Sn on Mo's site in 2H-MoS2 (P63/mmc) was studied in DD-RSH-CAM, where its highest stable defect charge state equals 0.00 e and its minimum stable charge state equals -2 e.
Within transition-state theory on r2SCAN+rVV10, the reaction H2(g) + Cl* → H* + HCl(g) (exchange with a surface group; the two bonds swap partners) at a surface Ge atom on Ge(111)-Cl surface (1.25 nm² cell) (remark: not checked against measurements) is found to have a log10(rate/s⁻¹) per free site from the gas at 1 Torr, 300 °C of -13.7, a log10(rate/s⁻¹) per free site from the gas at 1 Torr, 400 °C of -11.0 and a log10(rate/s⁻¹) per free site from the gas at 1 Torr, 500 °C of -9.1.
Within r²SCAN, wurtzite Al0.67Sc0.33N containing 8.33 at.% gadolinium relative to total cations (stress-free, one quasi-random Al28Sc16Gd4N48 cell, uniform polarization reversal through the layered hexagonal structure) (remark: the same calculation in r2SCAN+rVV10 missed its lab check; real films switch at far lower fields) is found to have an ideal coercive field from the steepest point of the switching energy profile, forward of 14.8 MV/cm and a homogeneous-switching coercive field from the path's steepest slope, backward of 15.0 MV/cm.
N(CH3)2 adsorbed on Al/Co-terminated CoAl(110) (0.91 nm² cell) was studied in r2SCAN+rVV10//rev-vdW-DF2 (remark: not checked against measurements; the slab's lower magnetic state isn't used), where its average formation energy per adsorbate at a coverage of 1.1 nm⁻², relative to gas-phase CH4, NH3 and H2 equals 1.28 eV, its average formation energy per adsorbate at a coverage of 2.2 nm⁻², relative to gas-phase CH4, NH3 and H2 equals 1.26 eV, its average formation energy per adsorbate at a coverage of 3.3 nm⁻², relative to gas-phase CH4, NH3 and H2 equals 1.33 eV and its average formation energy per adsorbate at a coverage of 4.4 nm⁻², relative to gas-phase CH4, NH3 and H2 equals 1.32 eV.
Within rev-vdW-DF2//r2SCAN+rVV10, O2 adsorbed on α-cristobalite SiO2(101) with 2.4 OSiMe3 and 2.4 OH per nm² (coverage 0.61 per nm², intact) (remark: not checked against measurements; one of several forms of this termination; at best metastable, as a reacted form is lower in r2SCAN+rVV10) is found to have an Ead (negative values indicate attraction to the surface) of -0.17 eV.
gaseous SbH2(OMe)⁻ (doublet, anion of: dihydrido(methoxo)antimony) was studied in ωB97X-D3(BJ), where its ZPE equals 1.429 eV, its minimum harmonic frequency ω_min equals 159 1/cm and its highest harmonic frequency equals 2944 1/cm.
Within PBE0-D3(BJ)//ωB97X-D3(BJ), the gas-phase dissociative electron attachment e⁻ + Hf(MeCp)(NMe2) → Hf(MeCp)⁻ + NMe2 (remark: not checked against measurements; a ground state's spin is unsure) is found to have a minimum energy thermochemically required for the reaction at 0 K of 3.30 eV.
MoO2Cl2(g) + 5 SiH2Cl2(g) → MoSi2(s) + 3 SiCl2(g) + 6 HCl(g) + 2 H2O(g) was studied in RPBE//rev-vdW-DF2 (remark: this method missed its lab check, putting depositions too far uphill), where its reaction energy without zero-point or thermal corrections equals 6.22 eV, its ΔG_rxn (200 °C, each gas at 1 bar) equals 3.10 eV, its ΔG_rxn (300 °C, each gas at 1 bar) equals 2.44 eV and its ΔG_rxn (400 °C, each gas at 1 bar) equals 1.78 eV.
an intermediate in the gas-phase exchange of ligands between MoOCl4 and AlH3 to give MoH(O)Cl3 and AlH2Cl (singlet, with both the old and the new bonds) was studied in PBE0-D3(BJ)//ωB97X-D3(BJ) (ωB97X-V for some structures) (remark: not checked against measurements), where its enthalpy minus the summed enthalpies of the isolated reactants, all at 298 K equals -94.3 kJ mol⁻¹.
the gas-phase reaction BHCl2 → BHCl + Cl was studied in ωB97M(2)//PBE0-D3(BJ) (remark: not checked against measurements), where its bond dissociation enthalpy (BDE) at 298 K equals 511.5 kJ mol⁻¹.
The reaction O-H* + Ru(tmm)(CO)3 → O-Ru(CO)3(tmm·H)* (Ru(tmm)(CO)3 = tricarbonyl(trimethylenemethane)ruthenium) at a full inhibitor layer of acetic acid (bound by AcOH + OH* → C2H3O2* + H2O; 6.7 per nm²), less one molecule per cell, on amorphous HfO2 with 6.7 OH/nm² (1.19 nm² cell) was studied in r2SCAN+rVV10 (remark: a surface atom is drawn up, over an unknown barrier; an unconfirmed saddle; one patch of a glass that a learned potential made), where its QTAIM charge of the reacting O atom at the transition state equals -1.21 e, its QTAIM charge of the reacting H atom at the transition state equals 0.43 e, its QTAIM charge of the reacting Ru atom at the transition state equals 1.06 e and its QTAIM charge of the reacting C atom at the transition state equals -0.16 e.
(Al + Sb)-doped rutile TiO2 (8-f.u. cell, Ti sites substituted with 4 Al and 4 Sb) (lowest arrangement found, stress-free, space group P-421m, the ideal rutile cell's axes a ≤ b) was studied in PBEsol on r2SCAN+rVV10 geometries (remark: not checked against measurements), where its ⟨Z*aa⟩ of O equals -1.96 e, its average Z*bb(O) equals -1.96 e and its mean Born effective charge Z*cc of O equals -2.07 e.
the gas-phase reaction Sn(nPr)Cl3 → SnCl3 + nPr was studied in PBE0-D3(BJ), where its Sn-C bond length to the leaving ligand in the reactant equals 2.136 Å, its total Mayer-Wiberg bond order to the leaving ligand equals 0.84, its relaxed stretching force constant of the bond being broken equals 203 N/m, its Bader charge of the leaving ligand in the reactant equals -0.19 e and its electronic dissociation energy to frozen fragments equals 303 kJ mol⁻¹.
Within transition-state theory on ωB97M(2)//PBE0-D3(BJ) with Lindemann falloff, the gas-phase reaction Al(N(CH3)2)2(hfac) → AlH(N(CH3)2)(hfac) + CH3NCH2 (hfac: hexafluoroacetylacetonate) (remark: the same calculation in ωB97M-V missed its lab check on main-group rates) is found to have a log10 k(T, p) in s⁻¹ for T = 300 °C, p = 100 Pa, bath gas N2 of -7.6.
V_O + N near the interface of a-Al2O3 on a-InGaZnO4 (1.6 Å into the amorphous InGaZnO4 from interface 2) was studied in HSE06 (remark: one site in one model), where its net spin moment, q = -1 equals 0.00 μ_B, its nearest-neighbor distance of the N atom, to Zn, charge state -1 equals 1.892 Å and its IAO-based partial atomic charge on N at total charge -1 equals -1.32 e.
HfO2 in the polar orthorhombic Pca2_1 structure with V replacing 12.5% of the cations and 3.12% of the cation sites left empty for charge compensation (stress-free, one quasi-random Hf27V4O64 cell, uniform polarization reversal with the polar and spacer layers swapping roles) was studied in r²SCAN (remark: not checked against measurements), where its barrier height for polarization switching equals 45.9 meV per formula unit, its end-point energy difference of the switching path (final minus initial) at fixed dopant arrangement equals 26.1 meV per formula unit and its half the switched polarization along c equals 41.8 μC/cm2.
Within RPBE on r2SCAN+rVV10 geometries, In single atom + V_S(top) in free-standing 1T-SnS2 monolayer (remark: not checked against measurements) is found to have a through-sheet diffusion barrier from above, starting at the landing site of 2.06 eV, a through-sheet diffusion barrier from below, starting at the landing site of 2.32 eV and an energy barrier for passing through the monolayer from its lowest-energy site of 2.19 eV.
the gas-phase silylation reaction GeCl4 + SiHCl3 → GeCl3SiCl3 + HCl was studied in r2SCAN-D4//ωB97X-D3(BJ) (remark: not checked against measurements), where its enthalpy of reaction at 298 K equals 45.3 kJ mol⁻¹.
the gas-phase dissociative ionization e⁻ + PbO2 → PbO + O⁺ + 2 e⁻ was studied in CCSD(T)//ωB97X-D3(BJ) (remark: not checked against measurements; some of this molecule's thresholds have a large triples correction), where its minimum energy thermochemically required for the reaction at 0 K equals 15.18 eV.
Within r2SCAN+rVV10//rev-vdW-DF2, solid Hf(C13H21)(C7H7) (C13H21 has SMILES CC(C)(C)c1cc[c-](C(C)(C)C)c1, C7H7 has SMILES C1=CC=C[CH-]C=C1) (molecular crystal, space group P21/c, 4 formula units per primitive cell, hypothetical packing copied from the Zr analogue) (remark: the same calculation in rev-vdW-DF2 missed its lab check on differences between like compounds) is found to have an energy of sublimation in the static-lattice approximation of 129.6 kJ mol⁻¹ and a ΔH_subl at 298 K (est., static energy less 2RT) of 124.7 kJ mol⁻¹.
Al3Hf in the amorphous state (melt-quenched) was studied in LDA on PBEsol geometries (remark: a learned potential made the glass), where its density of states at the Fermi level equals 0.48 states/(eV atom) and its energy above the I4/mmm crystal equals 0.234 eV/atom.
The etch step *MoOF2 + *F → MoOF3(g) (the Mo is an adatom, and takes F from the terrace) on Mo(110) with 3.6 F per nm² on its terrace (1.12 nm² cell) was studied in rev-vdW-DF2//r2SCAN+rVV10 (remark: not checked against measurements; a structure isn't fully relaxed), where its energy of reaction to the adsorbed products, desorption energy not included equals 0.30 eV.
Within r²SCAN, a Ga atom (with a share of the trapped electrons; neighbours O at 1.88, 1.88 and 1.93 Å; nearest metal Ga at 2.68 Å; 1.57 Å from the defect) at an O vacancy (charge 0; the missing O was bonded to 2 Ga and 1 Zn; nearest metals Ga at 1.6 Å, Ga at 1.6 Å, Zn at 2.4 Å, Zn at 3.2 Å and Zn at 3.6 Å) in amorphous In-Ga-Zn-O (In:Ga:Zn = 1:1:2) (remark: such values missed their lab check; a learned potential made the glass) is found to have a ⁷¹Ga quadrupole coupling constant (C_Q) of -15.1 MHz and an EFG asymmetry parameter η of 0.78.
A N-on-Sb substitution (N_Sb) in zinc-blende AlSb was studied in HSE06, where its closest nitrogen–aluminum distance, charge state 0 equals 2.06 Å, its Δr(N) from the lattice site, q = 0 equals 0.01 Å, its closest nitrogen–aluminum distance, charge state -1 equals 2.03 Å and its Δr(N) from the lattice site, q = -1 equals 0.02 Å.
HfCl4 adsorbed on a full inhibitor layer of methanethiol (bound by MeSH → CH3S* + ½ H2; 8.1 per nm²), less one molecule per cell, on bare W(110) surface (1.48 nm² cell, gas at 10 Pa) was studied in transition-state theory on r2SCAN+rVV10 (remark: not checked against measurements; the reference layer relaxed to a lower form; with estimated vibrations), where its log10 θ_mol,eq (fractional, non-reactive) at 250 °C equals -9.2.
Within HSE06 (partly with r2SCAN force constants) + T-matrix and Boltzmann transport, a P-on-O substitution (P_O) in B4 ZnO (neutral, 1 unpaired electron, 1e20 defects/cm³, 300 K, relaxation-time approximation) (remark: the same calculation in r2SCAN missed its lab check; leaves out scattering by the defect's spin or reorientation; the change in the bonds probably reaches beyond the atoms calculated) is found to have a 50% accumulation frequency of the lattice thermal conductivity of 2.0 THz and a phonon mean free path Λ corresponding to a normalized cumulative thermal conductivity of 50% of 76 nm.
Within transition-state theory on optB88-vdW//r2SCAN+rVV10, the reaction C2H5S* + H2 → EtSH + H* at a full inhibitor layer of ethanethiol (bound by EtSH → C2H5S* + ½ H2; 6.3 per nm²) on bare Ru(0001) (1.57 nm² cell, gas at 10 Pa) (remark: r2SCAN+rVV10 missed its lab check on layers' densities and losses; a lower path may exist; the loss may only thin the layer) is found to have a log10(r_net / s⁻¹) per site at 150 °C, competing reactions neglected of -6.5, a log10(r_net / s⁻¹) per site at 250 °C, competing reactions neglected of -4.6, a log10(r_net / s⁻¹) per site at 350 °C, competing reactions neglected of -3.3 and a log10(r_net / s⁻¹) per site at 450 °C, competing reactions neglected of -2.3.
Within r²SCAN, Ru on Pt's site at the intrinsic stacking fault on (111) in cubic Pt (Fm-3m) (remark: this method missed its lab check) is found to have a Δγ per 1% of sites (dilute random solution estimate) of -2.7 mJ/m².
Within ωB97M-V//ωB97X-D3(BJ), gaseous GaH(OH)2 (name: hydridodihydroxogallium) is found to have an energy change of the cation on relaxation from the neutral geometry of -0.82 eV.
Interstitial Cu (Cu_i) in wurtzite CdS (with the pure elements as reservoirs) was studied in r2SCAN+rVV10 with HSE06 band edges (remark: a lower state may be missing; not checked against measurements), where its ΔHf (EF = E_VBM + Eg/2) equals 0.66 eV and its most stable charge state with the Fermi level at midgap equals 1 e.
Within ωB97M-V//ωB97X-D3(BJ), gaseous IrCp(NMe3)⁺ (rearranged, cation of: (cyclopentadienyl)(trimethylamine)iridium) is found to have a ground state multiplicity M of 2.
perovskite SrTiO3:Ge (1 Ge_Ti per 8 f.u.) (stress-free, space group R-3) was studied in r2SCAN+rVV10 (remark: not checked against measurements; its symmetry isn't settled), where its average bond length at the Sr sites equals 2.739 Å, its shortest Sr bond length equals 2.652 Å, its Sr effective coordination number equals 11.8, its largest deviation of Sr from its ideal lattice site equals 0.02 Å, its average bond length at the Ti sites equals 1.948 Å and its shortest Ti bond length equals 1.940 Å.